r²SCAN+rVV10 gives the (112) face of GaPb2Sb in I-42d, #122 a surface formation energy of 0.47 J m-2.

rev-vdW-DF2 gives Hf3Se2 in I4/mmm a computed energy gap of 0.00 eV.

r2SCAN predicts that Y2Co2O7 in Fd-3m has a formation energy per atom of -2.37 eV per atom.

r2SCAN predicts that calcium pyroniobate in Fd-3m, #227 has a magnetic moment of 0.00 Bohr magnetons per atom.

r2SCAN gives the (21-30) surface of Th5Pb3 in P63/mcm a vacuum work function of 3.47 eV.

r2SCAN predicts that the (210) face of BSc3Tl in Pm-3m, #221 has a surface formation energy of 1.56 J m-2.

r2SCAN predicts that AlB2Ti2 in Cmmm, #65 has a ρ of 4.23 g/cc, a decomposition energy (negative if stable) of 24 meV atom⁻¹, a cohesive energy of 5.89 eV per atom and a D(EF) of 0.33 per eV per atom.

r²SCAN+rVV10 gives the (01-13) surface of HgCd2Te3 in P3m1 (remark: perhaps lowered by a distortion) a surface formation energy of 0.37 J m-2.

r2SCAN gives the (010) surface of Zr3GaC in Cmcm (remark: on (010), next to Zr) an adsorption energy ΔE_ads of H2O dissociated into neighboring fragments, calculated with r2SCAN of -2.62 eV.

r2SCAN gives Tl-2234 (Tl-2234) a compression modulus of 107 GPa.

an optimally tuned hybrid (PBE-based, with a spin-orbit correction) predicts that CaHfO8P2 in C2/m, #12 has an excess of the minimum direct energy gap over Eg as predicted by the optimally tuned hybrid of 0.00 eV.

r2SCAN gives the (151) face of MoZn5 in Cmmm, #65 a surface formation energy of 1.32 J m-2.

r2SCAN gives the N_i defect in skutterudite cobalt triphosphide (remark: with the framework broken) a N–host binding energy for a single guest atom of -2.15 eV.

DD-r²SCANH with spin-orbit coupling predicts that Mg8SrTe12Zn3 in P1, #1 has a computed energy gap of 3.22 eV.

r²SCAN+rVV10 gives the (100) face of AuTe4Y5 in I4/m, #87 a surface formation energy of 0.89 J m-2.

PBEsol gives ScHf3S6 in C2/m a ρ of 6.61 g/cc, a decomposition energy (negative if stable) of -5 meV atom⁻¹ and a D(EF) of 0.40 per eV per atom.

r²SCAN+rVV10 gives TaFe2B2 in I4/mmm an elongation of the equilibrium crystal habit of 1.04, a particle flatness (Wulff model) of 1, a dominant facet family's share of the equilibrium crystal shape (ECS) area of 48 %, a weighted surface energy of the Wulff shape of 3.259 J m-2, an E_f of a 5 nm nanoparticle of -0.207 eV per atom and a sphericity Ψ of the equilibrium particle shape of 0.95.

r²SCAN+rVV10 predicts that GeSc2Te4 in C2/m, #12 has a volume of 29.6 Å³/atom.

r²SCAN+rVV10 gives Sb2Sc3 in P4/nmm, #129 an elastic shear modulus of 43 GPa and a tensile modulus of 107 GPa.

r2SCAN predicts that Ga2SiTe in I-42d, #122 has a band gap temperature coefficient near 300 K at fixed lattice (r2SCAN phonons) of -0.310 meV/K.

r2SCAN predicts that AlAuMg2 in Cmcm, #63 has a formation energy per atom of -0.38 eV per atom.

LDA gives the neutral V_Ga defect in chromium gallium carbide MAX phase (Ga-rich chemical potentials) a formation energy E_f of 1.55 eV.

r2SCAN predicts that Ni2Ir13 in P-1 has a compression modulus of 349 GPa.

DD-r²SCANH with spin-orbit coupling predicts that Ag2GeS3SeZn in Cm, #8 has a DD-r²SCANH direct–fundamental gap difference Eg,dir − Eg of 0.00 eV.